DFT-r2SCAN run on In-Ta co-doped m-Hf₀.₅Zr₀.₅O₂ (P21/c), 12.5 cat% In and 12.5 cat% Ta, zero pressure, one Hf₁₂Zr₁₂In₄Ta₄O₆₄ SQS finished: direction-averaged clamped-strain static permittivity = 19.6, lowest principal clamped static permittivity ε^S = 15.9, intermediate principal static κ at fixed strain = 20.7, maximum principal value of the clamped static dielectric tensor (constant strain) = 22.2
r2SCAN-D4/SMD//B3LYP-D4 run on aqueous oxidation of the Si-H bond of Si(SiH3)3-H (a cluster model of silicon) by H2O2 with F⁻, 3 more explicit waters, c(etchant) = 1 mol/L, etchant preassembled, oxidation in multiple steps (remark: this method missed its lab check) finished: overall free-energy barrier ΔG‡ (25 °C, largest climb from the reactants or any earlier minimum) = 85.1 kJ mol⁻¹, lg(k/s⁻¹) per bond from Eyring theory at 25 °C and c(preassociated etchant) = 1 mol/L = -2.1
HSE06 on r2SCAN geometries run on amorphous indium gallium oxide with an atomic In:Ga ratio of 1:5, O atom (neighbours Ga at 1.83 Å (which has 4 O), Ga at 1.88 Å (4 O), In at 2.09 Å (4 O); 2.98 Å from the defect) at an O vacancy (charge +1; the missing O was bonded to 1 In and 2 Ga; nearest metals Ga at 1.8 Å, In at 2.0 Å, Ga at 2.5 Å, Ga at 3.4 Å and Ga at 3.5 Å) (remark: a learned potential made the glass) finished: local s spin magnetization inside the PAW sphere = 0.009 electrons, p contribution to the atom's net spin in its projector augmented-wave (PAW) sphere = 0.055 electrons
DFT-r2SCAN run on non-crystalline InGaZnO₄, 12 non-hydroxyl O atoms (those within 4 Å of the defect) at interstitial H (charge -1; as a hydroxyl; nearest metals In at 2.4 Å, Zn at 2.5 Å, Ga at 2.6 Å, Zn at 2.9 Å and In at 3.0 Å) (remark: not checked against measurements; a learned potential made the glass; the structure isn't a minimum in HSE06; it may ionize in a larger cell; metals trap two of the electrons, and in HSE06 such forms are almost never as stable as charge +1; without the cell's charged background, about 0.2 eV higher per unit of positive charge) finished: average O 1s XPS binding-energy shift (initial-state approximation, referenced to the same atoms without the defect) = 0.17 eV
r2SCAN+rVV10 run on HfO₂ (Pca2₁) doped with Ti at 6.25% of the cation sublattice, (111) film with εxx = εyy = +2% in the film plane, one Hf₃₀Ti₂O₆₄ SQS supercell, homogeneous reversal, former spacer layers carrying the polarization afterwards and former polar layers acting as spacers finished: mean anion displacement between the two polarization states, relative to the cations = 0.499 Å, effective charge of an anion over its travel = -1.92 e
ωB97M-V//ωB97X-D3(BJ) run on electron-attachment-induced NO loss from gas-phase Co(CO)(NO)(OH₂) giving Co(CO)(OH₂)⁻ (remark: not checked against measurements; spin-contaminated; a ground state's spin is unsure) finished: minimum energy thermochemically required for the reaction at 0 K = 1.37 eV
a collision-limit estimate on ωB97M-V//PBE0-D3(BJ) run on gas-phase reaction TaF4I → TaF4 + I (remark: not checked against measurements) finished: log10 k∞ (s⁻¹), upper bound, 200 °C = -10.4, log10 k∞ (s⁻¹), upper bound, 300 °C = -5.7, log10 k∞ (s⁻¹), upper bound, 400 °C = -2.4
DFT-HSE06 run on interface-adjacent H interstitial in the Al₂O₃/GaN(0001) heterostructure, within GaN at 2.5 Å from interface 1, formed by its Ga face (0001) and Al₂O₃, bonding changes from 1 N at charge +1 to 2 Ga at charge -1 (remark: one site in one model) finished: total spin moment in charge state 0 = 1 μB, IAO partial charge on H (charge state 0) = 0.05 e, highest Hirshfeld atomic spin density, on H, q = 0 = 0.36 μB
rev-vdW-DF2 run on pristine (111) face of Cu₂O, ordered monolayer of the thiol C12H26S (R-SH → RS* + H*, R = dodecyl, H* on a surface anion) (remark: this kind of calculation missed its lab check; a non-stoichiometric surface may be more stable; at one density or more, the molecules pull a cation off the surface, and may etch it; at one density or more, includes a rearrangement of the surface) finished: coverage Γ with the lowest energy per adsorbed molecule (3.23 or 4.84) = 3.23 molecules/nm²
DFT-r2SCAN run on amorphous Ga2O3, Ga atom (bonded to 5 O at 1.83 to 2.05 Å), defect-free, quenched sample 4 (remark: such values missed their lab check; a learned potential made the glass) finished: ⁷¹Ga QCC (C_Q) = 9.7 MHz, asymmetry parameter η of the electric field gradient tensor = 0.52
a mean-field microkinetic model on optB88-vdW//rev-vdW-DF2 (worse than guessing on published processes) run on thermal ALD of iridium on Ir(111) with Ir(CH₂CHCH₂)₃ as the precursor, followed by O₂ and then NH₃, doses: 10 Pa for 2 s then 100 Pa for 10 s then 100 Pa for 10 s, with 5 s purges (remark: this model missed its lab check; the precursor already loosens a ligand as it lands; the model has no sink for the precursor's carbon, so any that stays limits growth; no sign that the precursor is stable; near this end, the outcome rests on a by-product's vapour pressure, which is very unsure) finished: upper temperature limit of the ALD window (scanned from 50 to 400 °C) = 350 °C
DFT-HSE06 run on rutile SnO₂ (P4₂/mnm, #136), interstitial Au atom, each chemical potential set to the energy per atom of the pure element (remark: a lower state may be missing; not checked against measurements) finished: ΔHf (EF = E_VBM + Eg/2) = 4.74 eV, thermodynamically stable charge state at EF = E_VBM + Eg/2 = 2 e, defect formation energy of the +4 charge state for EF at the valence band edge = 0.48 eV, defect formation energy of the +3 charge state for EF at the valence band edge = 0.51 eV, defect formation energy of the +2 charge state for EF at the valence band edge = 1.88 eV, defect formation energy of the +1 charge state for EF at the valence band edge = 3.42 eV
DD-r2SCAN run on alpha-quartz SiO₂ (P3₂21, #154), B substitutional on Si complexed with an interstitial H atom, N↑ − N↓ equivalent to 1 μB at q = -1 and 0 μB at q = -2 (remark: one charge is never the lowest (negative U); it has rearranged away from the named sites; the pair isn't bound at some charges) finished: ΔQ (-1/-2) = 4.60 amu^½ Å, largest single-atom relaxation between charge states -1 and -2 = 0.61 Å
ωB97M-V//ωB97X-D3(BJ) run on gas-phase dissociation ZnH(NMe2)⁺ → ZnH⁺ + NMe2 (remark: not checked against measurements) finished: dissociation energy D_0 = 3.22 eV
RPBE on r2SCAN+rVV10 geometries run on lone tin atom on a free-standing one-layer 1T-SnS₂ membrane with two S vacancies, one in each face and as near each other as possible (remark: not checked against measurements; a trap on the path costs more to leave) finished: penetration barrier through the sheet from the landing site = 1.01 eV
transition-state theory on HSE06-D3(BJ)//r2SCAN+rVV10 run on Si(100)-(2×1), with one H on each dimer atom, reaction Si-H* + SiH3(NSi2H6) → Si-NSi2H6* + SiH4, 1.18 nm² cell, gas at 10 Pa (remark: r2SCAN+rVV10 missed its lab check on sticking probabilities; the saddle covers only part of the step; with estimated vibrations) finished: log10 of the net rate per site in s⁻¹ at 150 °C, ignoring competing reactions = -13.5, log10 of the net rate per site in s⁻¹ at 250 °C, ignoring competing reactions = -11.3, log10 of the net rate per site in s⁻¹ at 350 °C, ignoring competing reactions = -9.8, log10 of the net rate per site in s⁻¹ at 450 °C, ignoring competing reactions = -8.7
ωB97M-V//PBE0-D3(BJ) run on the gas-phase reaction GeH3I → GeH2 + HI (remark: not checked against measurements) finished: enthalpy of reaction at 298 K = 215.9 kJ mol⁻¹, reaction Gibbs energy, ΔrG, at T = 298 K and p = 1 bar = 173 kJ mol⁻¹, reaction Gibbs energy, ΔrG, at T = 500 K and p = 1 bar = 144 kJ mol⁻¹, reaction Gibbs energy, ΔrG, at T = 700 K and p = 1 bar = 116 kJ mol⁻¹
rev-vdW-DF2 run on adsorbate-free Cu(100) surface, ordered monolayer of the phosphonic acid C6H7O3P (R-PO(OH)2 → RPO3* + H2, R = phenyl), coverage 4.51 molecules nm⁻², 2 per surface cell (remark: not checked against measurements) finished: grafting energy per molecule from the vapour onto the ungrafted surface (favourable when negative) = -1.33 eV, reaction energy per unit area relative to the uncoated surface and gas-phase molecules (negative = favorable) = -6.0 eV/nm², work function of the bare surface = 4.81 eV
DFT-PBEsol run on Mn at the coincidence interface of Ru(0001) with Si-terminated 3C-SiC(111), one solute atom per 0.76 nm², matched at 4:3 surface cells, rotated by 30°, SiC strained by 1.4% and 1.4% (remark: the same calculation in r2SCAN missed its lab check; an idealized interface, with no sites tried inside the SiC; includes a transfer of charge that parted faces wouldn't have) finished: ΔW_sep per solute atom (Rice-Wang), solute on the SiC fracture surface, negative for embrittlement = 0.32 eV
PBEsol ΔSCF on r2SCAN geometries run on alpha-Al₂O₃, Os substitutional on Al, charge -1, atom: Al with 6 O at 1.79 to 2.01 Å, 3.3 Å from the defect (remark: such values missed their lab check, which had only other elements) finished: Al 2p binding energy shift with respect to the pristine bulk = -0.54 eV
rev-vdW-DF2 run on Pt₂Si(001) surface (I4/mmm, #139), outer planes as cut: Si/Pt2/Si/Pt2 at depths of 0.0/1.5/3.0/4.5 Å, axes: 4.0 × 4.0 × 6.0 Å (remark: not checked against measurements) finished: γ_surf (at mid-range chemical potentials) = 1.8 J/m2, γ_surf (Si-poor limit) = 2.2 J/m2, γ_surf (Si-rich limit) = 1.4 J/m2
r2SCAN+rVV10 run on MFM capacitor at 0 V (ferroelectric: tetragonal P4mm BaTiO₃ (001), both electrodes: Au (001)), 17 cation planes thick, ending in TiO2, fcc Au strained to fit the film, abrupt single-domain model (remark: not checked against measurements) finished: mid-film strain along the film normal, referenced to bulk with identical in-plane lattice constants = -1.1 %, mean out-of-plane polar shift between the cation and anion sublattices in the bulk = 0.14 Å
r2SCAN+rVV10 run on clean Si0.5Ge0.5(001)-2×1, band of the bend of SiH bonded to two Ge and Si (2 modes per cell) at the reacting site after the step GeH4(g) → GeH3* + H* (at the two atoms of one dimer (bare Si and bare Si)), supercell cross-section 2.5 nm² (remark: the product may have lower forms) finished: harmonic wavenumber of the lowest mode in the band = 610 cm^-1, harmonic vibrational frequency of the band's highest mode = 617 cm^-1
DFT-r2SCAN run on amorphous In-Ga-Zn-O (In:Ga:Zn = 3:1:2), Zn atom (bonded to 4 O; 3.62 Å from the defect) at interstitial H (charge +1; as a hydroxyl; nearest metals Zn at 2.4 Å, In at 2.7 Å, In at 2.7 Å, In at 2.7 Å and Ga at 3.4 Å) (remark: such values missed their lab check; a learned potential made the glass) finished: ⁶⁷Zn quadrupolar coupling constant C_Q = 19.8 MHz, asymmetry parameter η of the electric field gradient tensor = 0.80